Calculated properties

[rev-vdW-DF2] splitting of MoO(OH)Br2* into MoOBr2* and OH* on the Mo5Si3(110) surface with silicon as the outermost layer: dTS(Mo-O), breaking bond = 3.34 angstrom, imaginary frequency of the transition state (magnitude, rigid slab) = 208 cm-1, q_Bader(ads) at the TS = -1.92 e, change in forward activation energy on including zero-point energy = -0.05 eV
[rev-vdW-DF2] surface reaction MoO2I2_ads → MoOI2_ads + O_ads on Mo(321) with 5.4 × 10¹⁴ cm⁻² of preadsorbed Al, supercell area of 1.11 nm²: dTS(Mo-O), breaking bond = 2.67 angstrom, imaginary frequency of the transition state (magnitude, rigid slab) = 37 cm-1, q_Bader(ads) at the TS = -3.39 e, change in forward activation energy on including zero-point energy = -0.02 eV